First-principles data

We ran DFT (LDA) on BaSnS₂ (P2₁/c, #14) and found that its E_f is -1.42 eV per atom.

We ran r2SCAN+rVV10 on an AuIn₂(100) slab (P4/nmm, #129) (film 5.3 angstroms in thickness) and found that its electronic density of states near the Fermi level (within about 0.2 eV) is 0.372 states/eV per atom.

When an atomically thin sheet of ZrSSe (P-3m1, #164) (4 layers thick) is calculated with revPBE, the conduction band minimum below the vacuum level is 5.73 eV.

When a sheet of PbZnSeTe (R3m) (1 layer) is calculated with PBE+D3(BJ), the E_f is -0.16 eV per atom.

We ran DFT-r2SCAN on a body-centered cubic Ta(110) slab (film 4.7 angstroms in thickness) and found that its electronic density of states near the Fermi level (within about 0.2 eV) is 1.510 states/eV per atom.

When TiSi2 (Fddd) is measured, the work function is 3.95 eV. We ran DFT-PBE on a C49 TiSi₂(001) slab (Cmcm, #63) (film 8.9 angstroms in thickness) and found that its workfunction is 4.29 eV.

We ran PET-OMAD-S (machine-learned potential) on HgZnSe2 (P3m1) and found that its E_f is -0.41 eV per atom.

When CaB6 (Pm-3m) is measured, the work function is 2.86 eV (Richardson constant 2.6 A/cm2K2). When the (110) surface of CaB6 (Pm-3m) (11.7 Å film) is calculated with DFT (LDA), the workfunction is 5.34 eV.

We ran PBE+D3(BJ) on InGaSeTe (R3m, #160) and found that its B_0 is 27 GPa.

We ran EAM (force field) on FePd (R-3m, #166) and found that its Hill-averaged shear modulus G_H is 52.84 GPa, its Hill Young's modulus E_H is 143.8 GPa, its elastic modulus C11 is 269.6 GPa, its elastic modulus C12 is 135.7 GPa, its elastic modulus C13 is 113.7 GPa and its elastic modulus C33 is 282.3 GPa.

Experiment gives HfC (Fm-3m) a formation enthalpy of -1.086 eV/atom. When rock-salt HfC (Fm-3m, #225) is calculated with DFT-PBE, the E_f is -0.99 eV per atom.

When an atomically thin sheet of BiSbSeTe₂ (R3m, #160) (2 layers thick) is calculated with PBE+D3(BJ), the cleavage energy is 0.45 J/m².

When a hcp Ni(11-20) slab (P6₃/mmc, #194) (film 3.7 angstroms in thickness) is calculated with DFT-PBE (remark: doubtful), the electronic density of states near the Fermi level (within about 0.2 eV) is 1.566 states/eV per atom.

We ran DFT (LDA) on Ca₂TeSe (P4/mmm, #123) and found that its B_0 is 50 GPa.

When a neutral Ge vacancy in Si4GeC3 (P-43m) (32-atom cell) is calculated with DFT-r2SCAN (remark: doubtful), the electronic density of states near the Fermi level (within about 0.4 eV) is 0.152 states/eV per atom.

We ran DFT-PBEsol on a nitrogen-on-boron substitution in AlB2-type HfB₂ (P6/mmm, #191) (1 in every 16 substituted) and found that its a is 3.111 angstrom, its lattice parameter c is 3.463 angstrom, its average distance from the impurity site to the 3 nearest atoms is 1.826 angstrom and its change in cell volume per atom is -0.576 %.